DFT results

[RPBE on r²SCAN+rVV10 geometries] one Sb atom on suspended single-layer 1H-MoS2 with a vacancy cluster of one Mo plus three nearest-neighbour S atoms, cut from the top face (remark: the same calculation in r2SCAN+rVV10 missed its lab check): binding energy at the global-minimum site with respect to the free atom, positive if bound = 1.81 eV, energy at the penetration transition state, referenced to the free atom = -0.79 eV, energy relative to an adatom on the pristine sheet at its deepest site = -2.01 eV, energy at the top of the pass-through path measured from the adatom state on the pristine monolayer = -0.99 eV
[PBEsol on rescaled r²SCAN geometries] niobium arsenide (NbAs) [I41md], unsupported 0.68-nm-thick nanosheet with (112) faces, made, 6 atomic layers, unlike faces with the top one Nb-terminated, 300 K, current along [1-10] (remark: not checked against measurements; functionals differ widely on its moments): width-normalized ballistic conductance at ΔEF = -0.2 eV = 1.96 G₀/nm, width-normalized ballistic conductance at ΔEF = -0.1 eV = 2.89 G₀/nm, width-normalized ballistic conductance at ΔEF = +0.1 eV = 3.52 G₀/nm, width-normalized ballistic conductance at ΔEF = +0.2 eV = 2.68 G₀/nm
[ωB97M-V/SMD//B3LYP-D4] aqueous cleavage of the B-O bond of B(OH)2-OH by H2O2 (keeping its O-O bond), 3 further explicit waters, etchant at 1 mol/L, associative path (remark: this method missed its lab check): Gibbs free energy barrier at 25 °C (largest rise from the reactants or any preceding minimum) = 62.0 kJ mol⁻¹, decadic logarithm of the Eyring–Polanyi rate per bond in s⁻¹ at 25 °C with etchant at 1 mol dm⁻³ = 1.9, decimal logarithm of the second-order Eyring rate coefficient per bond in dm³ mol⁻¹ s⁻¹ at 25 °C and infinite dilution = 1.9
[RPBE//PBE0-D3(BJ)] gas-phase reaction Al(C2H5)2(acac) → Al(C2H5)(acac) + C2H5, acac: acetylacetonate (remark: not checked against measurements): 298 K enthalpy of reaction = 263.7 kJ mol⁻¹
[GGA-PBEsol] BaTiO3 perovskite with 2 Al on Ti sites and 1 oxygen vacancy per 8 f.u., lowest arrangement found, stress-free, space group P4mm, pseudocubic axes a ≤ b ≤ c, single domain at 0 K and fixed strain (remark: the same calculation in r2SCAN+rVV10 missed its lab check; the cell is polar, so this may be a frozen ferroelectric's response): dielectric constant along b between fields of ±1 MV/cm = 95.5, induced polarisation along the b axis at 1 MV/cm = 8.36 μC cm⁻², charged energy density for a b-axis field of 1 MV/cm = 3.60 J/cm³
[rev-vdW-DF2] reaction Ru(CF3C(O)CC(CF3)O)(hfac)* → Ru(hfac)* + CF3C(O)CC(CF3)O* on Ru(0001), hfac: hexafluoroacetylacetonate (remark: this method missed its lab check; the barrier may be too low, as DFT didn't follow the whole path; DFT didn't follow the whole path): ETS − EIS, with the adsorbed reactant as initial state = 0.99 eV
[r²SCAN+rVV10] AlMe3 adsorbed on amorphous Si3N4 with 4.3 F and 4.3 NH per nm², coverage 0.86 per nm², intact (remark: one small patch, and a learned potential made the glass; the surface is metastable, as it has a lower form): shortest interfacial Al-N bond, adsorbate Al to substrate N = 2.09 angstrom, largest change in Al–C bond distance upon adsorption = 0.029 angstrom
[collision-limit rate theory on PW6B95-D3(BJ)//ωB97X-D3(BJ)] the gas-phase ligand exchange Al(CH3)2Cl + Zn(C2H5)2 → Al(C2H5)(CH3)2 + Zn(C2H5)Cl (remark: not checked against measurements; no saddle was found, and the real rate may be far lower): log10 of an upper bound on the high-pressure-limit rate coefficient in cm³ molecule⁻¹ s⁻¹ at 100 °C = -11.0, log10 of an upper bound on the high-pressure-limit rate coefficient in cm³ molecule⁻¹ s⁻¹ at 200 °C = -10.7, log10 of an upper bound on the high-pressure-limit rate coefficient in cm³ molecule⁻¹ s⁻¹ at 300 °C = -10.4, log10 of an upper bound on the high-pressure-limit rate coefficient in cm³ molecule⁻¹ s⁻¹ at 400 °C = -10.3
[PBEsol (partly with r²SCAN force constants) + T-matrix and Boltzmann transport] ZB indium phosphide, Te on the P site (TeP), charge +1, no free-carrier scattering, 1e20 defects/cm³ (remark: the same calculation in r2SCAN missed its lab check on dopants that give free carriers): average defect scattering rate of 0.5 THz phonons from mass contrast alone = 0.045 ns⁻¹, average defect scattering rate of 1 THz phonons from mass contrast alone = 1.4 ns⁻¹, average defect scattering rate of 1.5 THz phonons from mass contrast alone = 24 ns⁻¹, average defect scattering rate of 2 THz phonons from mass contrast alone = 12 ns⁻¹, average defect scattering rate of 3 THz phonons from mass contrast alone = 2.3 ns⁻¹
[r²SCAN+rVV10] hydroxyl-covered (0001) face of alpha-Al2O3 bearing 15.3 bridged OH groups per square nanometre, Cl atom (in AlCl; bonded to Al) of the adsorbed product of the step O-H* + O-AlMeCl* → (O)2AlCl* + CH4 (earlier: AlMe2Cl monomer binds at O-H and loses Me as CH4), coverage 0.73 per nm² (remark: the product may have lower forms): internuclear distance of the chlorine-aluminum bond = 2.15 angstrom, height h above the top non-H atom of the adsorbate-free slab = 2.7 angstrom
[B2GP-PLYP-D3(BJ)//ωB97X-D3(BJ)] gas-phase ion-pair formation e⁻ + Zn(NMe2)2 → Zn(NMe2)⁺ + NMe2⁻ + e⁻ (remark: not checked against measurements): 0 K thermochemical limit for the reaction = 9.77 eV
[r²SCAN+rVV10] wurtzite BeO, 180° domain wall, (21-30) wall plane, an IDB* with a kink every 2½ cells, whose step moves those kinks, at -4% biaxial strain across the polar axis (remark: this method missed its lab check): excess thickness due to the domain wall = 2 pm
[a collision-limit estimate on r²SCAN-D4//PBE0-D3(BJ)] the gas-phase reaction SeMe(NiPr2) → SeMe + NiPr2 (remark: not checked against measurements): log10 of an upper bound on the high-pressure rate constant in s⁻¹ at 200 °C = 0.5, log10 of an upper bound on the high-pressure rate constant in s⁻¹ at 300 °C = 3.8, log10 of an upper bound on the high-pressure rate constant in s⁻¹ at 400 °C = 6.1
[r²SCAN+rVV10] amorphous SiO2 with 4.1 Si-CH3 groups/nm², C atom (in C11H20O2; bonded to 2 C and O) of reacted 2,2,6,6-tetramethyl-3,5-heptanedione (enol) (turned into C12H23O2 (with CH3 from the slab, on Si)), coverage 0.34 per nm² (remark: one small patch, and a learned potential made the glass; other products may be lower): minimum bond distance r_min(C–C) = 1.34 angstrom, largest bonded C–C distance = 1.51 angstrom, internuclear distance of the carbon-oxygen bond = 1.36 angstrom, height h above the top non-H atom of the adsorbate-free slab = -0.1 angstrom
[PBEsol + Boltzmann transport with a constant relaxation time] BaPdSb2 [Cmcm], r2SCAN structure, axes a < c < b (remark: the same calculation in r2SCAN missed its lab check on Hall coefficients for a constant mean free path; without dispersion, so weakly bound layers or chains may lie too far apart; so anisotropic that a polycrystal's value can lie far from the mean): ordinary Hall coefficient R0 at 295 K in a weak field parallel to a (negative for electron-like carriers) = -6.06 ×10⁻¹⁰ m³/C, ordinary Hall effect (OHE) coefficient in a weak b-axis magnetic field at 295 K (negative for electrons) = 2.12 ×10⁻¹⁰ m³/C, weak-field ordinary Hall constant at 295 K for a c-axis field (positive if hole-like) = 11.1 ×10⁻¹⁰ m³/C, direction-averaged ordinary low-field Hall coefficient RH at 295 K (negative for electrons) = 2.38 ×10⁻¹⁰ m³/C
[GGA-PBEsol] TiSi2 [Fddd], randomly placed C atoms on Si sites, 6.2 per 100 lattice sites, or 9% of the Si sites: calculated density = 4.18 g/cm^3, volume change relative to the perfect crystal with the same number of lattice sites (uncertainty at least 0.5 percentage points) = -2.8 %
[PBE0-D3(BJ)/SMD//B3LYP-D4 with no outer waters] aqueous conversion of [FeF2(OH)(H2O)]⁻ (distorted tetrahedral, quintet) to [FeF2(OH)]⁻ (trigonal planar, quintet), balanced by liquid water (remark: not checked against measurements): ΔG°(25 °C) = -12.0 kJ mol⁻¹
[HSE06 + transition-state theory with r²SCAN prefactors] O vacancy filled by one H in amorphous In-Ga-Zn oxide, In:Ga:Zn atomic ratio 1:1:4, mean over sites (remark: a learned potential made the glass; not checked against measurements; in r2SCAN it would probably ionise first at some sites): log₁₀ Γ (Γ in s⁻¹), minimum-barrier H hop between metal sites, charge +1, T = 100 °C = -11.4, log₁₀ Γ (Γ in s⁻¹), minimum-barrier H hop between metal sites, charge +1, T = 250 °C = -4.4, log₁₀ Γ (Γ in s⁻¹), minimum-barrier H hop between metal sites, charge +1, T = 400 °C = -0.4
[HSE] amorphous In-Ga-Zn oxide (In:Ga:Zn = 2:1:1), O vacancy holding two H (charge +1; as two H on metals; the missing O was bonded to 1 In, 1 Ga and 2 Zn; nearest metals In at 1.8 Å, Zn at 2.2 Å, Zn at 2.2 Å, Ga at 2.3 Å and Zn at 3.5 Å) (remark: not checked against measurements; a learned potential made the glass; the structure isn't a minimum in HSE06): ΔE vs. the mean of the q+1 and q−1 charge states (state q never stable if ΔE > 0) = 2.32 eV
[r²SCAN ΔSCF] low-density a-InGaZnO4 (ρ = 5.24 g/cm³), Zn atom (neighbours O at 1.97, 2.00 and 2.03 Å; H at 1.66 Å; nearest metal Zn at 2.80 Å; 1.66 Å from the defect) at interstitial H (charge -1; as H on metal; nearest metals Zn at 1.7 Å, Zn at 1.8 Å, Ga at 3.3 Å, In at 3.5 Å and In at 3.6 Å) (remark: not checked against measurements; a learned potential made the glass; usually not the lowest form at this charge; includes a lasting rearrangement of the glass; without the cell's charged background, about 0.2 eV higher per unit of positive charge): Zn 2p core-level binding energy shift relative to the Zn average in the defect-free film = 0.28 eV
[r²SCAN+rVV10//rev-vdW-DF2] molybdenum (111) surface with adsorbed NH, 1.2 nm² cell (remark: the surface itself rearranges): mean reaction energy per adsorbate for forming the adlayer from NH3(g) and H2(g), at 9.2 nm⁻² = -0.85 eV, mean reaction energy per adsorbate for forming the adlayer from NH3(g) and H2(g), at 11.6 nm⁻² = -0.76 eV, mean reaction energy per adsorbate for forming the adlayer from NH3(g) and H2(g), at 12.5 nm⁻² = -0.65 eV, mean reaction energy per adsorbate for forming the adlayer from NH3(g) and H2(g), at 17.5 nm⁻² = -0.24 eV, mean reaction energy per adsorbate for forming the adlayer from NH3(g) and H2(g), at 19.1 nm⁻² = -0.11 eV
[CCSD(T)//ωB97X-D3(BJ)] cleavage of the SiHBr2–H bond in gas-phase SiH2Br2 (remark: not checked against measurements): ΔE_diss(0 K) = 3.82 eV
[GGA-PBEsol] RP-phase Sr5Ti4O13, (001) film clamped to the lattice of SrRuO3, space group Cc, the ideal Ruddlesden-Popper cell's axes a ≤ b (remark: the same calculation in r2SCAN+rVV10 missed its lab check; functionals disagree on whether it's polar; the cell is polar, so this may be a frozen ferroelectric's response; its symmetry isn't settled; r2SCAN+rVV10 missed a lab check of how strain shifts anatase's soft mode): ω_soft (E ∥ a) = 58 cm^-1, ω_soft (E ∥ b) = 58 cm^-1, soft-mode frequency ωs in the c direction = 170 cm^-1, soft-mode share of the a-axis lattice permittivity = 0.22, fraction of the b-axis ionic permittivity due to the soft mode = 0.22, soft-mode share of the c-axis lattice permittivity = 0.12
[r²SCAN+rVV10//rev-vdW-DF2] reaction Ru(CH3C(CH)C(CH2)CH3)* → Ru* + CH3C(CH)C(CH2)CH3* on Ru/Si-terminated CsCl-type RuSi(110) (remark: the same calculation in rev-vdW-DF2 missed its lab check; a much lower path may exist; an earlier saddle may be higher; only an estimate, as no saddle converged): ETS − EIS, with the adsorbed reactant as initial state = 1.77 eV
[HSE06 ΔSCF on r²SCAN+rVV10 geometries] fluorinated β-Ga2O3(010), with 2.9 terminal F and 8.7 bridging F per nm², surface Ga atom (bonded to 5 O and F; 2.9 Å below the surface's top heavy atom; one of 4 alike) (remark: its lab check passed, but had no case like this; the surface is metastable, as it has a lower form; its calibration, in a metal, may not carry over): Ga 2p3/2 core-electron binding energy (CEBE) relative to vacuum after calibration to a single measured line = 1124.87 eV
[BEEF-vdW on rescaled rev-vdW-DF2 geometries] one Mo atom filling a monovacancy 1.5 Å beneath the W(100) surface (remark: the same calculation in rev-vdW-DF2 missed its lab check on pure metals): substitution energy of Mo for W relative to bulk Mo and bulk W = -0.05 eV, E_segr from a like site at 4.6 Å depth to this site (negative if exothermic) = 0.00 eV
[r²SCAN on PBEsol geometries] iridium (Ir) [Fm-3m], Ag_Ir at the 60° 1/2⟨110⟩ dislocation, Burgers vector 1/2⟨110⟩, line along ⟨110⟩, glide plane (111), one defect per 8.1 Å of line (remark: this method missed its lab check in other metals): binding energy to the dislocation (positive = attractive) = 0.87 eV
[DD-RSH-CAM] wurtzite cadmium sulfide, F on the S site (FS): shortest F–Cd bond length, q = -1 = 2.21 angstrom, magnitude of the F displacement from its lattice site for defect charge -1 = 1.37 angstrom
[scalar-relativistic r²SCAN] free pair of neutral oxygen and platinum atoms, lowest electronic state found: ΔE from the lowest to the next-lowest electronic configuration found at R = 1 Å = 0.94 eV
[r²SCAN+rVV10] silicon on the hafnium sublattice at the 90-degree head-to-tail (011) domain wall in Pca21-phase HfO2, a twin that exchanges b and c, by the operation (a,c,b), charge 0, defect at (0, 0, 0) of the non-polar parent's cell, one defect per 74 Å² of wall, wall moving with oxygen staying in its cation tetrahedron (remark: not checked against measurements; the wall slides freely from some places; only estimated from the clean wall's barrier): Ea for domain-wall motion past the defect (overall, easy direction) = 0.621 eV, largest overall uphill energy for the domain wall to get past the defect, harder of the two directions = 0.622 eV
[PBEsol + Boltzmann transport with electron-phonon scattering] fluorite-type niobium dihydride [Fm-3m] (remark: the same calculation in r2SCAN missed its lab check on Hall coefficients for a constant mean free path): ordinary Hall coefficient for ωcτ ≪ 1 at 295 K (RH < 0 for electrons) = -1.71 ×10⁻¹⁰ m³/C, phonon-limited Hall mobility μH at 295 K = 16 cm2/V·s
[scalar-relativistic PBE0] free pair of neutral cesium and osmium atoms, lowest electronic state found, head-on collision, by centre-of-mass energy (remark: not checked against measurements): distance of closest approach r0 at E = 300 eV = 1.021 angstrom, distance of closest approach r0 at E = 1000 eV = 0.765 angstrom, distance of closest approach r0 at E = 3000 eV = 0.564 angstrom